DFT results

Crystal & System & Theory & Remark & Change in vacuum level on adsorption (after minus before) [eV] \\
\hline
(2×1)-reconstructed Si(100) surface with one Si–OH and one Si–H per dimer, all Si–OH on the same side of the row & intact adsorbed NMe3, at a coverage of 0.85/nm² & r2SCAN on r2SCAN+rVV10 geometries & the surface is metastable, as it has a lower form & -0.46 \\
Si$_3$N$_4$(10$\bar{1}$0) (β phase, NH$_2$: 4.5 nm⁻², NH: 4.5 nm⁻²) & intact adsorbed SiH2Cl2, at a coverage of 0.76/nm² & r2SCAN on r2SCAN+rVV10 geometries & - & 0.89 \\
amorphous SiO$_2$ with a surface OH density of 4.1 nm⁻² & adsorbed product of the step O-H* + O-GeF3* → (O)2GeF2* + HF (earlier: GeF4 binds at O-H and loses F as HF), at a coverage of 0.69/nm² & r2SCAN on r2SCAN+rVV10 geometries & one small patch, and a learned potential made the glass; the surface is metastable, as it has a lower form; the product may have lower forms & 0.26 \\
amorphous HfO$_2$ with a surface OH density of 6.7 nm⁻² & adsorbed product of the step O-H* + ZnEt2 → O-ZnEt* + C2H6, at a coverage of 0.84/nm² & r2SCAN on r2SCAN+rVV10 geometries & one small patch, and a learned potential made the glass; the product may have lower forms & 0.14 \\